crystal & symmetry & system & theory & remark & result \\
\hline
NbMoO4 & I-4m2 & - & rMS-RPBEl & - & mean density of states in a window of roughly ±0.2 eV centred on E$_F$ 0.263 states/eV per atom \\
Fe$_5$Pt$_2$PdNi$_2$ (1 1 0) surface & #123 & 5.6 Å thin film & PBEsol & - & mean density of states in a window of roughly ±0.2 eV centred on E$_F$ 0.913 states/eV per atom; largest atomic spin magnetic moment 3.203 μB \\
Pd$_2$Al (1 0 0) surface & #62 & 5.4 Å thin film & WC & - & mean density of states in a window of roughly ±0.2 eV centred on E$_F$ 0.481 states/eV per atom \\
hcp aluminum (10-11) surface & #194 & 10.9 Å thin film & PBEsol & - & mean density of states in a window of roughly ±0.2 eV centred on E$_F$ 0.481 states/eV per atom \\
ZrPd$_2$Cu (1 0 0) surface & #59 & 4.6 Å thin film & HSE06 & - & mean density of states in a window of roughly ±0.2 eV centred on E$_F$ 0.397 states/eV per atom \\
Sr$_2$AlO$_4$ (0 0 1) surface & #139 & 18.7 Å thin film & PBEsol & - & mean density of states in a window of roughly ±0.2 eV centred on E$_F$ 1.073 states/eV per atom \\
Sc$_6$ZnAl$_5$ (0 1 0) surface & #65 & 7.1 Å thin film & LDA & - & mean density of states in a window of roughly ±0.2 eV centred on E$_F$ 1.013 states/eV per atom \\
YAu2Ga2 & P4/nmm & (100) surface, 4.3 Å film & HISS & doubtful: the cells may differ in a second way, such as a distortion that only some of them made, so their differences needn't come from the stated change & mean density of states in a window of roughly ±0.2 eV centred on E$_F$ 0.578 states/eV per atom \\
MgAgCu$_2$ (1 0 0) surface & #119 & 9.6 Å thin film & r²SCAN+D4 & - & mean density of states in a window of roughly ±0.2 eV centred on E$_F$ 0.385 states/eV per atom \\
CdSn$_2$As$_2$ (11-20) surface & #166 & 8.1 Å thin film & PBEsol & - & mean density of states in a window of roughly ±0.2 eV centred on E$_F$ 0.319 states/eV per atom \\
Y4CS3 & I4/mmm & (100) surface, 13.4 Å film & LDA & - & mean density of states in a window of roughly ±0.2 eV centred on E$_F$ 0.364 states/eV per atom \\
SrCa$_2$Zn$_2$Ga$_2$ (11-20) surface & #166 & 4.5 Å thin film & LDA & doubtful & mean density of states in a window of roughly ±0.2 eV centred on E$_F$ 0.457 states/eV per atom \\
Y$_3$Ir$_2$NiAl$_3$ (10-10) surface & #189 & 6.0 Å thin film & PBEsol & - & mean density of states in a window of roughly ±0.2 eV centred on E$_F$ 0.713 states/eV per atom \\
CoFe & Pm-3m & (110) surface, 4.0 Å film & LDA & - & mean density of states in a window of roughly ±0.2 eV centred on E$_F$ 0.863 states/eV per atom; DOS spin polarization near E$_F$ -41.95 %; largest atomic spin magnetic moment 2.712 μB; magnetocrystalline anisotropy energy E$_{MCA}$ (positive favors an easy axis) 0.033 meV/atom; magnetocrystalline anisotropy energy per unit film area (positive for an easy axis) 0.195 mJ/m²; atomic orbital magnetic moment (most magnetic element) 0.064 μB \\
ThSb & - & (110) film, about 11 Å thick, with Gd for the outermost Th & HISS & - & mean density of states in a window of roughly ±0.2 eV centred on E$_F$ 0.415 states/eV per atom; DOS spin polarization near E$_F$ 24.88 %; largest atomic spin magnetic moment 7.213 μB \\
Ni$_3$Fe (0001) surface & #194 & 4.0 Å thin film & PBEsol & - & mean density of states in a window of roughly ±0.2 eV centred on E$_F$ 1.160 states/eV per atom; DOS spin polarization near E$_F$ -74.23 %; largest atomic spin magnetic moment 2.878 μB \\
SrCuGaSi2 & I-4m2 & (100) surface, 8.5 Å film & HSEsol & - & mean density of states in a window of roughly ±0.2 eV centred on E$_F$ 0.351 states/eV per atom \\
YNiIn & P-62m & (10-10) surface, 19.1 Å film & HSE06 & - & mean density of states in a window of roughly ±0.2 eV centred on E$_F$ 0.547 states/eV per atom \\
NbW$_2$Mo$_8$ (1 0 0) surface & #12 & 5.6 Å thin film & PBEsol & - & mean density of states in a window of roughly ±0.2 eV centred on E$_F$ 1.069 states/eV per atom \\
LaScC & #59 & - & r2SCAN & - & mean density of states in a window of roughly ±0.2 eV centred on E$_F$ 0.857 states/eV per atom \\
Nb$_5$Cr (0 1 0) surface & #65 & 6.7 Å thin film & PBEsol & doubtful & mean density of states in a window of roughly ±0.2 eV centred on E$_F$ 1.249 states/eV per atom \\
BaSrPdGa (11-20) surface & #160 & 6.7 Å thin film & HSE06 & - & mean density of states in a window of roughly ±0.2 eV centred on E$_F$ 0.619 states/eV per atom \\
TiCoAl & I4mm & (100) surface, 5.6 Å film & HSE06 & - & mean density of states in a window of roughly ±0.2 eV centred on E$_F$ 0.290 states/eV per atom; DOS spin polarization near E$_F$ -3.30 %; largest atomic spin magnetic moment 1.753 μB \\
orthorhombic YVO$_3$ (0 0 1) surface & - & 10.4 Å thin film & r2SCAN & - & mean density of states in a window of roughly ±0.2 eV centred on E$_F$ 0.241 states/eV per atom; DOS spin polarization near E$_F$ 100 %; largest atomic spin magnetic moment 1.618 μB \\
YNbN$_2$ (0 1 0) surface & #62 & 8.1 Å thin film & r2SCAN & - & mean density of states in a window of roughly ±0.2 eV centred on E$_F$ 0.364 states/eV per atom \\
Fe7Co2 & P-3m1 & (10-10) surface, 13.7 Å film & r2SCAN & - & mean density of states in a window of roughly ±0.2 eV centred on E$_F$ 0.492 states/eV per atom; DOS spin polarization near E$_F$ -41.46 %; largest atomic spin magnetic moment 3.115 μB \\
MoAl & P4/nmm & (100) surface, 4.8 Å film & HSE06 & - & mean density of states in a window of roughly ±0.2 eV centred on E$_F$ 0.594 states/eV per atom \\
Pt$_3$Sn$_4$ (0 0 1) surface & #12 & 16.2 Å thin film & r²SCAN+SOC & - & mean density of states in a window of roughly ±0.2 eV centred on E$_F$ 0.420 states/eV per atom \\
MgZrZn2 & Fm-3m & (110) surface, 6.9 Å film & r2SCAN & - & mean density of states in a window of roughly ±0.2 eV centred on E$_F$ 0.536 states/eV per atom \\
TaMo$_2$CN$_2$ & #187 & - & r2SCAN & - & mean density of states in a window of roughly ±0.2 eV centred on E$_F$ 0.316 states/eV per atom \\
Y$_5$SnS$_4$ (1 1 0) surface & #87 & 12.5 Å thin film & WC & - & mean density of states in a window of roughly ±0.2 eV centred on E$_F$ 0.419 states/eV per atom \\
Y$_2$SbTe (1 1 0) surface & #123 & 9.2 Å thin film & LDA & doubtful & mean density of states in a window of roughly ±0.2 eV centred on E$_F$ 0.385 states/eV per atom \\